Computed values

At the HSE06 on r2SCAN geometries level, a Zn atom (bonded to 4 O; 3.58 Å from the defect) (the lower in coupling of 2 such) at interstitial H (charge +1; as a hydroxyl; nearest metals Ga at 2.3 Å, Zn at 2.6 Å, Zn at 2.9 Å, Zn at 3.6 Å and Zn at 3.6 Å) in amorphous InGaZnO4 of low density (5.53 g/cm³) (remark: such values missed their lab check; a learned potential made the glass; includes a lasting rearrangement of the glass) shows a nuclear quadrupole coupling constant C_Q of ⁶⁷Zn of -18.0 MHz.